Computed values

formula, space group, case, theory, remark, result
amorphous HfO2 with 6.7 F per nm², -, "reaction Hf* + 4 F* + 2 Ga(NMe2)3(g) → Hf vacancy + HfF2(NMe2)2(g) + 2 GaF(NMe2)2(g) at a top Hf atom (originally bonded to 5 F and 1 O), 1.19 nm² cell", r2SCAN+rVV10, "this method missed its lab check on which materials etch; one patch of a glass that a learned potential made; the surface is metastable, as it has a lower form", overall reaction energy per atom removed 5.10 eV
"bare Ru(0001) surface versus a methylated amorphous SiO2 surface used to model SiOCH, with 2.8 Si-CH3 and 1.4 OH per nm²", -, "initial uptake of dicarbonyl(cyclopentadienyl)(ethyl)ruthenium after the inhibitor acetylacetone (enol) (100 Pa; a layer with a one-molecule gap in each cell wherever it stays), precursor at 10 Pa", transition-state theory on optB88-vdW//r2SCAN+rVV10 (no better than guessing on published processes), "r2SCAN+rVV10 missed its lab check on sticking probabilities; first steps on ideal surfaces, not a film's selectivity; one patch of a glass that a learned potential made; the slab may have a lower form; this approach missed its lab check on selectivity; uptake on Ru(0001) may be too high", log10(R_Ru(0001)/R_SiOCH) for uptake at 150 °C 9.5; log10(R_Ru(0001)/R_SiOCH) for uptake at 250 °C 6.4; log10(R_Ru(0001)/R_SiOCH) for uptake at 350 °C 4.5
"antipolar orthorhombic (Pbca) ZrO2 with Ge on 12.5% of the cation sites, with the dopants filling adjacent cation planes in turn, normal to the polar phase's c axis", -, "stress-free, Zr28Ge4O64 cell", HSE06 on r2SCAN+rVV10 geometries, not checked against measurements, calculated electronic band gap (counting any defect levels) 4.99 eV
gaseous Os(C5H5)2, -, "from the crystal with space group Pnma, 4 formula units per primitive cell, hypothetical packing copied from the Ru analogue", rev-vdW-DF2, -, molecular dipole moment 0.00 D; lowest harmonic vibrational wavenumber 38 cm^-1; average Os–C bond length 2.196 Å
gas-phase dissociation AlMe(Me-amd)⁺ → AlMe⁺ + Me-amd, -, "Me-amd: N,N'-dimethylacetamidinato", ωB97M-V//ωB97X-D3(BJ), not checked against measurements, E_diss at 0 K 6.18 eV
amorphous Ga-Zn mixed oxide with a molar Ga-to-Zn ratio of 5:1, -, "O atom (neighbours Ga at 1.86 Å (which has 5 O), Ga at 1.89 Å (3 O), Zn at 1.90 Å (4 O); 3.34 Å from the defect) at an O vacancy holding one H (charge 0; as H on metal; the missing O was bonded to 3 Ga; nearest metals Ga at 1.7 Å, Ga at 2.2 Å, Ga at 2.4 Å, Ga at 3.1 Å and Zn at 3.5 Å)", DFT-r2SCAN, not checked against measurements; a learned potential made the glass; this form is never the stable one in HSE06, Fermi contact coupling A_iso of ¹⁷O -73.0 MHz; principal value of A(¹⁷O) with the smallest magnitude -58.0 MHz; ¹⁷O hyperfine principal value (intermediate in magnitude) -58.0 MHz; principal ¹⁷O hyperfine coupling constant of largest magnitude -103 MHz
Al, "Fm-3m, No. 225", "randomly distributed substitutional P on Al sites, 2.9 per 100 lattice sites", DFT-PBEsol, -, density ρ 2.79 g/cm3; (V − V_perfect)/V_perfect at equal number of lattice sites (uncertainty ≥ 0.5 pp) -0.4 %
clean TiN(100), -, "reaction MoCl5 → MoCl4* + Cl* at a full inhibitor layer of benzotriazole (bound by benzotriazole → C6H4N3* + ½ H2; 5.0 per nm²), less one molecule per cell,, 1.78 nm² cell", optB88-vdW//r2SCAN+rVV10, not checked against measurements; the top may be a constrained point on the way into the layer, "ΔE_TS (vs. separated reactants) 0.37 eV; shift of the transition-state energy by the inhibitor, inhibited less uninhibited surface, each at its best site 5.44 eV"
IrI* → Ir* + I* on the Si-terminated IrSi(011) surface (b < a < c setting), -, -, optB88-vdW//rev-vdW-DF2, this method puts whole depositions too far uphill, "reaction energy relative to isolated adsorbed species, without coadsorbate interactions 0.51 eV"
hydroxylated h-La2O3(0001) (10.0 OH nm⁻²), -, "band of the O-H stretch of weakly hydrogen-bonded OH bonded to three La (one mode per cell), 1.2 nm² cell", rev-vdW-DF2, such values missed their lab check in r2SCAN+rVV10; one of several forms of this termination, harmonic normal-mode frequency 3582 cm^-1
clean W(110) surface, -, "reaction Hf(NMe2)4 → C8H23HfN4* + H* (by C-H scission; Hf(NMe2)4 = tetrakis(dimethylamido)hafnium) at a full inhibitor layer of butanal (bound by butanal → C4H7O* + ½ H2; 4.0 per nm²), less one molecule per cell,, 1.48 nm² cell", rev-vdW-DF2//r2SCAN+rVV10, not checked against measurements, "ΔE_TS (vs. separated reactants) -0.20 eV; activation barrier from the adsorbed state 0.74 eV; shift of the transition-state energy by the inhibitor, inhibited less uninhibited surface, each at its best site 2.84 eV; reaction energy from the separated reactants to the adsorbed products -1.01 eV"
non-crystalline In–Ga–Zn oxide with [In]:[Ga]:[Zn] = 2:1:1, -, "Ga atom (bonded to 4 O; 3.55 Å from the defect) at an O vacancy holding one H (charge +1; as H on metal; the missing O was bonded to 2 Ga and 1 Zn; nearest metals Ga at 1.8 Å, Zn at 1.9 Å, Ga at 2.6 Å, Ga at 2.7 Å and Ga at 3.7 Å)", HSE06 on r2SCAN geometries, such values missed their lab check; a learned potential made the glass, NQCC C_Q for Ga-71 19.2 MHz